Computed values

crystal	system	theory	result
gaseous Ga(NMe2)2	name: bis(dimethylamido)gallium	ωB97M-V//ωB97X-D3(BJ)	Ga 4s AO contribution to the excess-electron MO (optimized anion) 31 %; N 2p AO contribution to the excess-electron MO (optimized anion) 27 %; Ga 4p AO contribution to the excess-electron MO (optimized anion) 25 %; H 1s AO contribution to the excess-electron MO (optimized anion) 6 %; √⟨r²⟩ of the excess-electron orbital at the anion's equilibrium structure 2.2 Å
gaseous GaCl2(NHtBu)	name: (tert-butylamido)dichlorogallium	ωB97M-V//ωB97X-D3(BJ)	Ga 4s AO contribution to the excess-electron MO (optimized anion) 33 %; Ga 4p AO contribution to the excess-electron MO (optimized anion) 26 %; Cl 3p AO contribution to the excess-electron MO (optimized anion) 21 %; N 2p AO contribution to the excess-electron MO (optimized anion) 6 %; excess-electron MO fraction outside the free atoms' occupied AO shells (optimized anion) 7 %; √⟨r²⟩ of the excess-electron orbital at the anion's equilibrium structure 2.0 Å
gaseous GaF2(OH)	name: difluoro(hydroxo)gallium	ωB97M-V//ωB97X-D3(BJ)	Ga 4s AO contribution to the excess-electron MO (optimized anion) 42 %; Ga 4p AO contribution to the excess-electron MO (optimized anion) 22 %; F 2p AO contribution to the excess-electron MO (optimized anion) 14 %; O 2p AO contribution to the excess-electron MO (optimized anion) 10 %; excess-electron MO fraction outside the free atoms' occupied AO shells (optimized anion) 10 %; √⟨r²⟩ of the excess-electron orbital at the anion's equilibrium structure 1.8 Å